Relaxed structures from a DFT study of the reaction Si-O + H2 → Si-H + H-O of one molecule with one Si-O bond in borosilicate glass with four B to 15 Si (modelled as Si30B8O72)

They can include metastable forms, forms that only their symmetry keeps from distorting, and reference structures, such as a clean host or a free molecule. Many lattices were held, and may come from another functional. Learned potentials proposed many of the starting structures, and made any amorphous part.

A cell of the film with the gas or its products, at a minimum along the reaction's path (8 B, 2 H, 72 O and 30 Si atoms), relaxed in r2SCAN+rVV10:
112
Lattice="11.3768 0.2237 0.1267 0.2234 11.6565 -0.1698 0.1243 -0.1699 11.7415" pbc="T T T"
O 10.702 2.855 0.154
O 10.168 5.398 0.516
Si 6.522 5.746 0.463
Si 9.333 6.774 0.458
O 5.591 2.472 0.635
Si 11.32 4.278 0.646
O 3.493 4.115 0.81
O 10.689 10.874 0.798
O 7.834 6.501 0.999
Si 6.412 1.179 1.185
O 10.011 7.873 1.427
Si 4.848 3.628 1.519
O 7.89 1.636 1.639
O 5.859 4.88 1.663
O 0.465 3.86 2.046
Si 10.952 11.137 2.368
O 1.095 11.39 2.433
O 5.619 0.584 2.478
O 2.948 0.809 2.51
B 2.404 11.41 2.772
O 4.48 2.922 2.928
Si 9.8 8.435 2.927
Si 8.7 1.848 3.023
O 9.569 3.209 3.001
O 9.706 0.583 3.146
O 10.723 9.735 3.139
Si 4.355 1.31 3.165
O 8.248 8.874 3.151
Si 11.045 3.645 3.51
O 3.031 10.458 3.545
O 10.179 7.287 3.991
O 0.352 2.185 4.172
O 6.845 6.939 4.236
O 7.659 2.041 4.265
Si 7.345 8.473 4.424
O 6.884 4.309 4.479
O 10.969 4.868 4.545
O 6.078 9.452 4.617
H 8.582 11.141 4.702
H 7.848 11.251 4.716
O 4.344 1.089 4.764
B 2.741 10.042 4.817
B 7.107 3.061 4.996
Si 10.205 6.158 5.136
O 1.46 9.775 5.185
Si 7.15 5.717 5.252
B 3.339 1.658 5.492
O 2.151 0.993 5.617
Si 0.605 1.514 5.619
O 8.731 5.704 5.627
O 3.723 9.872 5.744
O 8.249 8.501 5.781
O 11.101 0.406 6.024
O 3.469 2.927 5.979
Si 5.293 9.727 6.016
O 6.756 2.86 6.308
Si 0.41 10.357 6.25
O 11.027 6.698 6.414
O 10.565 9.55 6.425
O 6.25 5.938 6.584
O 5.886 11.051 6.74
O 0.344 2.616 6.764
O 5.565 8.472 7.013
Si 9.087 9.211 6.955
O 3.681 6.697 7.073
B 3.876 3.2 7.248
O 9.13 2.828 7.349
O 8.444 10.627 7.335
B 3.037 5.552 7.436
Si 5.269 6.933 7.41
O 1.7 5.479 7.604
Si 7.552 2.627 7.684
O 3.816 4.459 7.716
O 1.028 10.489 7.736
Si 11.545 6.154 7.847
Si 7.073 11.285 7.823
Si 10.575 3.252 7.949
O 4.316 2.174 8.044
O 10.662 4.841 8.239
O 7.178 1.174 8.253
O 9.08 8.266 8.273
O 7.126 3.689 8.837
O 2.318 0.726 8.888
O 5.457 6.715 9.005
O 11.375 7.305 8.98
Si 1.923 10.921 8.996
O 3.139 9.893 9.235
O 6.635 10.582 9.207
O 10.819 2.439 9.317
Si 3.591 1.597 9.369
Si 10.063 8.088 9.552
B 7.564 3.706 10.133
O 4.636 0.703 10.19
B 3.841 9.248 10.211
O 10.39 9.538 10.188
O 3.049 2.8 10.267
O 1.028 10.945 10.346
O 3.565 5.382 10.363
Si 4.567 6.649 10.363
O 3.592 7.934 10.425
Si 5.764 11.099 10.453
Si 9.961 2.111 10.65
O 8.52 2.827 10.571
O 9.747 0.512 10.743
O 9.38 7.164 10.686
O 4.814 9.881 10.942
Si 10.882 10.877 10.945
O 7.025 4.611 10.975
Si 2.89 4.138 11.127
O 1.314 4.382 11.364
O 5.554 6.627 11.642
O 6.791 11.54 11.616

A cell of the film with the gas or its products, at a minimum along the reaction's path (8 B, 2 H, 72 O and 30 Si atoms), relaxed in r2SCAN+rVV10:
112
Lattice="11.3768 0.2237 0.1267 0.2234 11.6565 -0.1698 0.1243 -0.1699 11.7415" pbc="T T T"
O 6.658 11.646 -0.06
O 5.344 6.75 0.002
O 10.108 5.36 0.34
Si 9.289 6.75 0.395
Si 6.452 5.708 0.546
O 10.885 10.394 0.547
O 3.715 3.898 0.627
Si 11.26 4.269 0.658
O 5.957 2.43 0.881
O 7.798 6.477 0.962
Si 6.569 1.003 1.349
O 9.979 7.759 1.436
Si 4.963 3.519 1.563
O 8.1 1.099 1.811
O 5.824 4.873 1.788
O 1.579 10.59 1.933
Si 11.356 10.754 2.041
O 0.133 3.837 2.113
O 3.011 0.566 2.458
O 5.644 0.448 2.566
O 10.526 0.527 2.628
B 2.675 11.012 2.598
O 4.353 2.794 2.875
Si 9.784 8.372 2.912
O 10.802 9.612 3.046
Si 9.117 1.209 3.066
O 8.261 8.931 3.14
Si 4.344 1.192 3.162
O 9.468 2.772 3.363
Si 10.892 3.504 3.619
O 3.274 10.257 3.577
O 10.107 7.226 3.995
H 8.62 0.483 4.239
O 0.505 2.218 4.213
O 6.79 2.216 4.349
O 6.725 7.099 4.277
Si 7.323 8.598 4.414
O 6.529 4.53 4.595
O 10.723 4.741 4.623
O 6.107 9.629 4.671
O 4.321 1.001 4.767
H 6.653 1.378 4.813
B 2.828 9.982 4.836
O 1.504 9.757 5.077
B 6.634 3.302 5.155
Si 10.076 6.11 5.155
Si 6.999 5.897 5.327
B 3.372 1.593 5.546
Si 0.658 1.48 5.638
O 8.577 5.775 5.647
O 2.187 0.941 5.709
O 8.261 8.593 5.734
O 11.118 0.374 5.927
O 3.722 9.927 5.864
O 3.565 2.848 6.043
Si 5.311 9.861 6.078
Si 0.453 10.334 6.156
O 10.956 6.622 6.404
O 10.588 9.554 6.411
O 6.583 3.176 6.522
O 6.21 6.151 6.71
O 5.911 11.218 6.743
O 0.358 2.523 6.825
Si 9.098 9.241 6.934
O 9.113 2.948 7.148
O 5.578 8.645 7.123
O 3.642 6.842 7.182
B 3.959 3.252 7.281
O 8.442 10.649 7.347
B 3.052 5.629 7.416
O 1.712 5.481 7.514
Si 5.22 7.119 7.535
O 3.88 4.557 7.612
O 1.137 10.489 7.602
Si 7.594 2.776 7.702
Si 11.545 6.097 7.815
Si 7.11 11.397 7.83
Si 10.526 3.21 7.908
O 7.293 1.276 8.187
O 4.421 2.321 8.18
O 9.05 8.206 8.18
O 10.724 4.77 8.276
O 2.479 0.672 8.777
O 11.355 7.24 8.948
Si 2.003 10.903 8.879
O 7.371 3.749 8.964
O 5.387 6.874 9.127
O 10.542 2.319 9.245
O 3.142 9.809 9.191
O 6.601 10.769 9.217
Si 3.593 1.657 9.398
Si 10.046 8.065 9.455
O 10.416 9.577 9.871
O 2.811 2.832 10.162
O 1.044 11.013 10.175
B 7.591 3.654 10.307
B 3.807 9.264 10.251
O 4.615 0.856 10.357
O 3.503 5.4 10.38
Si 4.485 6.687 10.469
Si 5.733 11.193 10.501
O 3.528 7.981 10.61
Si 9.905 2.035 10.702
O 9.351 7.255 10.667
O 8.452 2.733 10.843
Si 10.946 10.788 10.79
O 9.761 0.436 10.882
O 4.778 9.954 10.921
Si 2.888 4.109 11.137
O 6.908 4.524 11.081
O 1.381 4.413 11.62
O 10.906 2.671 11.802

A cell of the film after the reaction (8 B, 2 H, 72 O and 30 Si atoms), relaxed in r2SCAN+rVV10:
112
Lattice="11.3768 0.2237 0.1267 0.2234 11.6565 -0.1698 0.1243 -0.1699 11.7415" pbc="T T T"
O 5.338 6.744 0.007
O 6.65 11.626 -0.041
O 10.109 5.369 0.342
Si 9.285 6.756 0.395
Si 6.45 5.702 0.544
O 10.91 10.396 0.545
O 3.686 3.921 0.669
Si 11.255 4.269 0.651
O 5.911 2.416 0.866
O 7.796 6.474 0.958
Si 6.552 1.007 1.348
O 9.969 7.772 1.435
Si 4.95 3.522 1.573
O 8.086 1.135 1.798
O 5.834 4.862 1.787
O 1.575 10.612 1.965
Si 11.354 10.766 2.046
O 0.143 3.837 2.104
O 3.014 0.581 2.486
O 5.648 0.454 2.582
O 10.51 0.539 2.61
B 2.678 11.027 2.622
O 4.361 2.803 2.898
Si 9.779 8.382 2.912
O 10.793 9.624 3.047
Si 9.107 1.229 3.051
O 8.255 8.937 3.146
Si 4.353 1.2 3.186
O 9.469 2.788 3.353
Si 10.898 3.51 3.611
O 3.284 10.262 3.59
O 10.106 7.231 3.99
H 8.61 0.496 4.221
O 0.501 2.216 4.208
O 6.801 2.23 4.339
O 6.709 7.108 4.277
Si 7.322 8.6 4.423
O 6.493 4.535 4.594
O 10.737 4.749 4.614
O 6.119 9.643 4.698
O 4.333 1.012 4.792
H 6.695 1.388 4.804
B 2.835 9.977 4.846
Si 10.068 6.109 5.144
O 1.511 9.744 5.081
B 6.628 3.308 5.15
Si 6.986 5.897 5.318
Si 0.653 1.471 5.628
B 3.365 1.593 5.557
O 8.567 5.755 5.613
O 2.183 0.93 5.696
O 8.271 8.57 5.736
O 11.116 0.361 5.909
O 3.725 9.92 5.877
O 3.535 2.849 6.057
Si 5.312 9.862 6.101
Si 0.456 10.328 6.153
O 10.928 6.621 6.407
O 10.596 9.544 6.412
O 6.587 3.176 6.516
O 6.214 6.15 6.71
O 0.356 2.506 6.824
O 5.894 11.217 6.783
Si 9.101 9.241 6.928
O 9.115 2.941 7.143
O 5.584 8.642 7.139
O 3.645 6.847 7.183
B 3.949 3.259 7.286
O 8.444 10.66 7.302
B 3.047 5.638 7.411
O 1.706 5.495 7.497
Si 5.225 7.113 7.54
O 3.87 4.564 7.615
O 1.135 10.5 7.599
Si 7.595 2.776 7.698
Si 11.536 6.095 7.809
Si 7.124 11.396 7.835
Si 10.527 3.2 7.906
O 7.293 1.278 8.191
O 4.43 2.334 8.181
O 9.043 8.227 8.19
O 10.73 4.76 8.272
O 2.494 0.673 8.764
O 11.344 7.234 8.945
Si 2.006 10.911 8.873
O 7.376 3.755 8.957
O 5.393 6.856 9.129
O 10.536 2.313 9.246
O 3.135 9.808 9.19
O 6.671 10.749 9.233
Si 3.615 1.645 9.393
Si 10.046 8.07 9.457
O 10.436 9.578 9.873
O 2.845 2.804 10.192
B 3.811 9.248 10.234
O 1.047 11.036 10.169
O 4.646 0.822 10.32
B 7.585 3.653 10.302
O 3.509 5.382 10.38
Si 4.485 6.673 10.468
Si 5.761 11.165 10.493
O 3.524 7.966 10.592
Si 9.895 2.031 10.702
O 9.346 7.265 10.669
O 8.44 2.726 10.839
Si 10.957 10.793 10.79
O 9.758 0.431 10.886
O 4.802 9.922 10.893
Si 2.889 4.099 11.146
O 6.9 4.521 11.075
O 1.371 4.401 11.592
O 10.889 2.672 11.804

A cell of the film with the gas or its products, at a minimum along the reaction's path (8 B, 2 H, 72 O and 30 Si atoms), relaxed in r2SCAN+rVV10:
112
Lattice="11.5515 0.1572 -0.0974 0.1577 11.8172 0.1142 -0.0971 0.1138 11.9483" pbc="T T T"
O 3.446 4.409 0.208
B 3.494 5.772 0.222
Si 1.06 6.867 0.323
Si 0.174 3.923 0.368
O 7.487 10.23 0.402
B 1.674 10.522 0.376
Si 8.82 11.124 0.408
O 0.355 10.794 0.569
O 6.955 4.716 0.667
O 8.326 0.802 0.85
O 2.54 6.5 0.889
O 5.007 9.688 0.958
O 2.381 9.805 1.301
O 0.181 7.575 1.489
O 9.848 10.438 1.46
B 11.174 10.729 1.603
O 0.27 3.879 1.983
Si 3.82 10.1 1.954
Si 6.826 4.245 2.205
O 3.899 11.704 2.236
Si 7.724 1.264 2.286
O 6.215 0.704 2.426
O 7.642 2.864 2.411
O 5.256 4.143 2.594
O 9.786 6.679 2.872
Si 11.288 7.285 2.895
O 0.2 10.69 2.924
Si 4.78 0.591 3.148
O 7.528 5.351 3.126
O 2.632 4.098 3.175
Si 1.052 4.391 3.314
O 8.698 0.638 3.408
O 4.01 9.328 3.37
O 0.78 5.987 3.493
O 4.169 1.996 3.601
Si 4.108 3.606 3.602
Si 8.885 5.772 3.862
O 11.278 8.525 3.919
Si 11.308 10.113 4.206
O 9.749 4.47 4.291
O 5.099 11.427 4.54
O 0.458 3.668 4.649
O 9.884 10.671 4.727
B 9.096 11.793 4.686
Si 4.482 9.944 4.806
O 4.397 4.123 5.09
B 10.792 4.126 5.116
O 8.471 6.586 5.193
H 2.956 6.783 5.27
O 0.866 10.27 5.41
O 5.645 9.048 5.469
O 8.386 0.453 5.725
O 3.19 10.066 5.769
B 2.039 10.81 5.809
H 3.004 7.213 5.878
O 1.886 0.281 6.168
O 6.358 5.343 6.259
O 10.627 4.087 6.468
Si 5.209 4.254 6.471
Si 7.65 6.253 6.553
O 5.898 2.849 6.89
Si 6.418 9.029 6.897
O 7.578 10.138 6.986
O 4.331 0.731 7.093
O 7.163 7.64 7.169
Si 2.749 0.983 7.342
Si 8.184 11.596 7.269
O 2.472 2.576 7.4
O 4.135 4.65 7.613
O 8.628 5.48 7.575
O 1.53 5.006 7.651
Si 10.164 5.012 7.714
Si 5.568 1.535 7.764
O 11.09 6.358 7.815
O 6.889 0.652 7.88
B 0.899 6.154 8.031
O 5.26 9.241 8.003
Si 2.722 4.021 8.089
O 9.456 11.592 8.263
O 1.611 7.212 8.509
O 2.324 0.303 8.744
O 10.335 4.183 9.088
O 1.13 9.79 9.079
O 5.1 1.913 9.26
O 5.39 7.034 9.424
Si 4.926 8.596 9.439
Si 9.806 0.372 9.567
O 11.416 0.388 9.574
Si 1.786 8.395 9.583
O 2.711 3.919 9.696
Si 1.421 11.267 9.71
O 9.315 1.886 9.799
O 3.357 8.696 9.763
Si 9.495 3.419 10.238
O 5.595 4.87 10.313
O 8.028 4.056 10.364
B 5.116 6.137 10.401
O 5.811 9.397 10.51
Si 5.052 1.593 10.841
O 9.335 11.299 10.87
O 1.096 7.963 10.993
Si 2.725 3.368 11.209
Si 6.668 4.065 11.206
O 2.141 11.045 11.155
O 5.505 11.881 11.316
O 3.582 2.016 11.369
O 6.151 2.564 11.531
O 4.338 6.569 11.459
O 1.217 3.074 11.687
O 10.228 3.609 11.675
O 0.268 5.578 11.81
Si 5.89 10.376 11.771

A cell of the film after the reaction (8 B, 2 H, 72 O and 30 Si atoms), relaxed in r2SCAN+rVV10:
112
Lattice="11.5515 0.1572 -0.0974 0.1577 11.8172 0.1142 -0.0971 0.1138 11.9483" pbc="T T T"
O 3.624 4.441 0.229
B 3.59 5.804 0.226
O 7.338 9.991 0.188
Si 1.145 6.819 0.338
Si 0.275 3.873 0.375
O 4.744 9.72 0.36
B 1.609 10.537 0.449
Si 8.622 10.935 0.416
O 0.243 10.435 0.472
O 6.933 4.647 0.754
O 2.619 6.474 0.929
O 8.002 0.472 1.061
O 2.379 9.97 1.423
O 9.69 10.159 1.352
O 0.249 7.493 1.516
B 11.017 10.462 1.485
Si 3.97 10.12 1.701
O 0.267 3.848 1.99
O 4.274 11.666 2.114
Si 6.863 4.069 2.256
O 7.668 2.677 2.406
Si 7.741 1.076 2.536
O 5.311 3.891 2.672
O 11.567 10.721 2.696
O 9.874 6.559 2.899
Si 11.37 7.192 2.926
O 4.485 9.164 2.912
O 2.663 3.932 3.078
O 6.358 0.537 3.178
O 7.604 5.162 3.167
Si 1.11 4.299 3.302
Si 4.762 0.408 3.383
O 8.962 0.573 3.474
O 0.876 5.902 3.524
Si 4.094 3.436 3.635
O 4.105 1.822 3.773
Si 8.968 5.625 3.864
O 11.368 8.447 3.945
Si 11.388 10.057 4.149
O 9.838 4.333 4.307
Si 4.657 9.475 4.507
O 0.555 3.563 4.644
O 4.62 11.11 4.646
B 9.244 11.717 4.773
O 10.055 10.614 4.889
B 10.894 4.006 5.121
O 4.288 4.118 5.075
O 1.112 10.315 5.117
O 8.544 6.449 5.183
H 3.547 8.8 5.172
O 6.059 8.941 5.152
O 8.391 0.346 5.742
B 1.777 10.897 6.146
O 6.344 5.281 6.191
O 1.604 0.436 6.254
Si 5.174 4.211 6.415
O 10.752 3.977 6.476
Si 7.686 6.11 6.514
O 5.849 2.773 6.726
Si 6.535 8.886 6.713
H 2.534 9.2 6.78
O 7.625 10.018 7.044
O 2.519 10.138 7.002
O 4.091 0.818 7.093
O 7.268 7.521 7.131
Si 8.107 11.529 7.28
Si 2.527 1.107 7.419
O 2.3 2.71 7.469
O 8.623 5.252 7.512
O 4.16 4.614 7.608
O 5.163 9.002 7.582
O 6.677 0.513 7.728
Si 5.439 1.513 7.65
Si 10.192 4.905 7.678
O 11.014 6.314 7.739
O 1.619 5.227 7.773
B 0.809 6.291 8.018
Si 2.716 4.117 8.148
O 9.315 11.657 8.343
O 1.325 7.497 8.391
O 2.135 0.479 8.857
O 5.104 2.025 9.141
O 10.415 4.124 9.072
Si 4.85 8.605 9.119
O 5.315 7.059 9.31
O 0.972 9.931 9.367
O 3.302 8.766 9.524
Si 9.644 0.461 9.642
Si 1.708 8.512 9.581
O 11.253 0.537 9.713
O 9.106 1.973 9.823
O 2.773 4 9.754
Si 1.281 11.439 9.882
O 5.791 9.569 10.002
Si 9.534 3.464 10.255
O 5.714 4.988 10.323
B 5.138 6.216 10.355
O 8.188 4.31 10.48
Si 5.188 1.672 10.71
O 9.175 11.391 10.938
O 1.219 7.902 11.007
O 5.69 11.954 11.089
Si 2.867 3.403 11.25
Si 6.768 4.159 11.212
O 6.341 2.606 11.345
O 2.05 11.295 11.319
O 3.761 2.072 11.355
O 4.353 6.648 11.406
Si 5.838 10.377 11.384
O 10.372 3.508 11.64
O 1.387 3.06 11.78
O 0.364 5.528 11.808

A cell of the film with the gas or its products, at a minimum along the reaction's path (8 B, 2 H, 72 O and 30 Si atoms), relaxed in r2SCAN+rVV10:
112
Lattice="11.9836 0.0909 0.2505 0.0905 11.5842 0.0179 0.25 0.0179 11.8101" pbc="T T T"
Si 0.697 1.64 0.217
Si 3.227 8.211 0.163
Si 1.003 10.236 0.182
Si 10.092 10.148 0.284
O 11.076 1.885 0.373
O 8.935 2.796 0.544
O 6.694 7.902 0.525
O 1.098 0.158 0.72
O 2.256 9.385 0.692
O 11.542 9.753 0.928
B 10.103 2.431 1.157
O 1.314 2.751 1.191
Si 8.128 8.127 1.19
O 9.3 11.129 1.323
O 3.474 7.185 1.394
B 9.933 6.11 1.47
O 8.742 6.739 1.736
O 7.963 9.146 2.441
O 10.331 2.633 2.478
O 3.55 2.953 2.516
O 10.688 5.613 2.469
Si 1.933 3.022 2.643
Si 8.722 10.545 2.744
Si 3.626 7.405 2.992
O 5.909 3.933 3.053
O 1.503 4.521 3.097
O 3.366 8.955 3.343
O 5.457 1.331 3.387
O 7.709 11.564 3.437
Si 4.836 2.799 3.47
O 5.112 6.988 3.497
O 1.417 1.94 3.718
O 8.116 3.376 3.671
B 7.098 4.274 3.651
O 9.956 10.262 3.718
B 10.76 5.593 3.83
O 2.505 6.555 3.771
Si 9.694 3.11 3.886
B 2.131 5.282 4.046
O 0.314 11.198 3.973
O 5.391 10.415 4.14
Si 6.214 0.164 4.18
O 7.202 5.492 4.261
O 2.951 11.388 4.252
Si 3.837 10.048 4.416
Si 1.44 0.531 4.485
O 10.431 4.435 4.479
O 11.21 6.688 4.504
Si 5.948 6.414 4.76
O 9.951 1.886 4.884
Si 11.014 10.565 4.881
O 4.421 3.036 5.017
O 2.444 4.736 5.263
O 11.484 9.148 5.499
O 4.948 5.544 5.686
O 6.569 7.595 5.657
Si 10.808 7.691 5.702
O 9.199 7.843 5.684
O 6.48 0.5 5.754
Si 3.899 4.324 5.843
O 3.673 9.436 5.911
B 9.829 1.183 6.042
O 1.213 0.762 6.062
O 10.337 11.462 6.068
Si 7.832 8.221 6.441
O 7.644 9.822 6.478
Si 6.765 11.059 7.032
O 11.353 7.116 7.101
O 9.316 1.779 7.153
O 3.781 3.875 7.36
Si 3.888 9.884 7.458
Si 1.485 0.471 7.617
O 5.355 10.542 7.617
O 2.771 10.987 7.834
O 7.94 7.688 7.957
O 7.463 0.238 8.199
O 1.899 1.902 8.239
O 7.149 2.861 8.236
Si 8.239 1.65 8.344
O 1.546 7.27 8.336
O 3.776 8.607 8.434
Si 11.928 7.486 8.556
O 12.198 11.554 8.556
O 6.89 5.434 8.728
Si 3.731 4.384 8.881
O 3.755 5.989 8.886
O 11.519 9.006 8.944
Si 2.963 7.375 9.092
Si 7.501 6.838 9.24
Si 6.613 3.952 9.315
B 1.928 2.492 9.464
O 2.439 3.754 9.62
O 5.043 3.802 9.627
O 11.327 6.404 9.58
Si 11.872 10.416 9.65
O 8.961 1.801 9.796
O 6.375 7.682 10.041
O 9.969 4.203 10.198
O 8.767 6.565 10.204
O 1.202 10.192 10.361
O 1.472 1.793 10.524
Si 10.161 5.79 10.483
O 10.619 10.804 10.627
O 7.425 3.73 10.701
O 2.771 7.539 10.693
Si 8.922 3.097 10.78
B 6.097 8.137 11.293
O 4.92 8.799 11.515
H 6.281 1.117 11.594
H 6.673 0.486 11.653
O 10.628 5.946 12.013
O 9.428 8.831 11.953

A cell of the film with the gas or its products, at a minimum along the reaction's path (8 B, 2 H, 72 O and 30 Si atoms), relaxed in r2SCAN+rVV10:
112
Lattice="11.9836 0.0909 0.2505 0.0905 11.5842 0.0179 0.25 0.0179 11.8101" pbc="T T T"
Si 0.695 1.662 0.234
O 10.421 5.937 0.248
Si 3.291 8.241 0.165
Si 1.067 10.264 0.186
Si 10.153 10.166 0.309
O 11.069 1.854 0.446
O 6.752 7.935 0.531
O 8.943 2.804 0.597
O 1.167 0.191 0.708
O 2.323 9.416 0.696
O 11.609 9.786 0.949
B 10.097 2.41 1.221
O 1.323 2.776 1.2
Si 8.18 8.149 1.212
O 9.354 11.143 1.347
O 3.548 7.215 1.395
B 9.956 6.104 1.511
O 8.776 6.757 1.768
O 10.315 2.595 2.545
O 3.582 2.941 2.507
O 10.674 5.566 2.516
O 8.006 9.167 2.462
Si 1.966 3.029 2.646
Si 8.772 10.561 2.767
Si 3.679 7.429 2.995
O 5.929 3.951 3.079
O 1.55 4.529 3.106
O 3.418 8.981 3.341
O 5.505 1.35 3.416
Si 4.858 2.807 3.48
O 5.158 7.012 3.521
O 7.761 11.584 3.462
O 1.45 1.944 3.72
B 7.116 4.273 3.694
O 10.006 10.269 3.738
O 8.11 3.349 3.752
O 2.543 6.577 3.751
B 10.766 5.555 3.877
Si 9.69 3.079 3.953
B 2.166 5.309 4.047
O 0.371 11.192 3.999
Si 6.266 0.183 4.206
O 5.443 10.433 4.157
O 7.237 5.498 4.286
O 3.003 11.407 4.282
Si 3.889 10.063 4.425
Si 1.486 0.544 4.504
O 10.439 4.401 4.536
O 11.237 6.647 4.542
Si 5.988 6.426 4.784
O 9.953 1.853 4.946
Si 11.074 10.547 4.898
O 4.413 3.055 5.017
O 2.465 4.787 5.278
O 11.548 9.119 5.489
O 4.981 5.553 5.7
O 6.614 7.599 5.69
Si 10.85 7.677 5.722
O 9.244 7.86 5.698
O 6.532 0.51 5.781
Si 3.914 4.347 5.85
O 3.729 9.426 5.91
O 1.255 0.794 6.078
B 9.883 1.14 6.101
O 10.406 11.425 6.105
Si 7.881 8.229 6.466
O 7.683 9.828 6.513
O 11.382 7.118 7.134
Si 6.802 11.067 7.061
O 9.403 1.722 7.234
O 3.792 3.891 7.364
Si 3.928 9.875 7.458
Si 1.528 0.473 7.629
O 5.385 10.553 7.631
O 2.796 10.966 7.822
O 8.011 7.687 7.977
O 7.486 0.243 8.24
O 1.98 1.882 8.272
O 7.23 2.87 8.255
Si 8.293 1.638 8.395
O 1.586 7.267 8.357
O 3.823 8.597 8.431
Si 11.968 7.486 8.586
O 12.239 11.559 8.564
O 6.948 5.44 8.743
Si 3.775 4.382 8.89
O 3.799 5.987 8.911
O 11.565 9.008 8.972
Si 3.008 7.375 9.105
Si 6.669 3.957 9.325
Si 7.56 6.841 9.26
B 1.952 2.502 9.483
O 2.493 3.75 9.646
O 5.097 3.796 9.611
O 11.375 6.402 9.616
Si 11.919 10.425 9.665
O 8.989 1.794 9.86
H 4.273 0.48 10.004
O 6.431 7.689 10.051
O 8.818 6.565 10.235
O 10.015 4.2 10.255
O 1.256 10.208 10.367
O 1.386 1.855 10.521
Si 10.211 5.791 10.526
O 10.671 10.816 10.648
H 4.286 0.619 10.736
O 7.46 3.74 10.725
O 2.825 7.561 10.705
Si 8.953 3.102 10.829
B 6.157 8.161 11.297
O 4.981 8.829 11.509
O 9.499 8.841 11.987

A cell of the film with the gas or its products, at a minimum along the reaction's path (8 B, 2 H, 72 O and 30 Si atoms), relaxed in r2SCAN+rVV10:
112
Lattice="11.9836 0.0909 0.2505 0.0905 11.5842 0.0179 0.25 0.0179 11.8101" pbc="T T T"
Si 0.748 1.719 0.055
O 10.317 5.809 0.257
O 9.755 8.799 0.451
Si 10.444 10.271 0.478
O 2.67 9.658 0.554
O 9.21 2.654 0.749
O 11.264 1.504 0.862
O 1.555 2.688 1.043
Si 8.322 8.291 1.042
O 11.964 10.142 1.066
O 4.415 7.809 1.206
B 10.265 2.207 1.476
B 9.73 6.064 1.457
O 8.543 6.766 1.53
O 9.475 11.161 1.455
O 7.959 9.195 2.341
O 2.72 6.366 2.421
O 3.663 2.58 2.584
Si 2.051 2.832 2.564
O 10.319 5.568 2.568
Si 3.924 7.435 2.689
O 10.377 2.47 2.799
Si 8.648 10.599 2.756
O 1.645 4.329 3.005
B 2.289 5.473 3.347
O 7.5 11.619 3.253
O 5.878 3.777 3.363
O 5.189 6.827 3.487
O 3.357 8.729 3.464
O 1.347 1.799 3.587
Si 4.719 2.744 3.799
O 8.109 3.229 3.914
B 7.094 4.126 3.901
B 10.605 5.577 3.9
O 9.68 10.313 3.95
Si 9.702 3.039 4.146
O 5.3 10.39 4.116
O 2.777 11.206 4.129
O 5.395 1.381 4.296
O 12.099 11.28 4.305
O 7.224 5.377 4.439
Si 3.764 9.96 4.41
Si 6.335 11.605 4.382
Si 1.336 0.443 4.453
O 11.153 6.681 4.491
O 10.397 4.431 4.617
O 2.603 5.719 4.654
Si 5.984 6.377 4.815
O 3.862 3.37 5.027
Si 10.86 10.534 5.016
O 9.968 1.915 5.25
O 11.379 9.102 5.541
Si 3.537 4.838 5.627
O 6.646 7.639 5.569
O 4.945 5.631 5.821
Si 10.859 7.593 5.795
O 7.035 11.451 5.841
O 3.632 9.485 5.948
O 1.251 0.726 6.046
O 9.26 7.616 5.991
B 9.844 1.125 6.348
O 10.282 11.386 6.281
Si 7.823 7.815 6.671
O 2.713 4.675 6.988
O 11.625 7.039 7.104
O 7.704 9.302 7.278
Si 6.935 10.719 7.295
O 9.411 1.656 7.521
Si 3.9 9.918 7.481
Si 1.493 0.462 7.619
O 5.382 10.515 7.666
O 7.667 6.692 7.818
O 2.857 11.084 7.88
O 1.802 1.908 8.272
O 7.125 2.642 8.34
O 4.693 3.606 8.277
O 0.28 11.34 8.31
Si 3.385 4.54 8.444
O 3.74 8.614 8.396
O 7.63 11.625 8.434
Si 8.237 1.489 8.61
Si 11.958 7.391 8.645
O 1.548 7.219 8.688
O 3.835 6.003 8.938
O 11.439 8.907 8.955
Si 6.028 3.483 9.18
Si 3.063 7.397 9.199
B 1.64 2.706 9.365
Si 7.344 6.367 9.363
O 2.314 3.888 9.464
O 6.611 4.951 9.484
O 11.239 6.29 9.571
Si 11.932 10.282 9.65
O 6.37 7.54 9.912
O 8.819 1.68 10.11
O 8.705 6.358 10.235
O 9.988 4.038 10.28
O 1.312 9.877 10.252
O 0.829 2.343 10.391
Si 10.129 5.638 10.521
H 5.016 2.047 10.608
O 5.647 2.775 10.593
O 10.83 10.802 10.743
O 3.177 7.655 10.786
B 6.39 8.466 10.909
Si 8.976 3.002 11.05
O 5.284 9.285 11.051
H 7.705 3.677 11.269
O 1.826 0.36 11.762
Si 3.995 8.62 11.784
O 7.434 8.555 11.762
Si 1.594 10.368 11.782
